Calculated properties

Calculations on SrRuPF in P4/nmm, tetragonal with r²SCAN+rVV10 yield a cell volume per atom of 17 Å³ per atom.
With r2SCAN, we obtain for Tl4OBr2 in P2_1/m, monoclinic a D_calc of 7.98 g cm⁻³, a ΔE vs. competing phases of 26 meV/atom and a cohesive energy of 2.80 eV atom⁻¹.
With vdW-DF-cx, we obtain for LiPdH in P4/mmm, tetragonal a cell volume per atom of 10 Å³ per atom.
With r2SCAN, we obtain for Mg2Rh5BeB2 in P4/mbm, tetragonal a D_calc of 8.23 g cm⁻³, a ΔE vs. competing phases of -47 meV/atom, a cohesive energy of 5.32 eV atom⁻¹ and a DOS at E_F of 0.28 per eV per atom.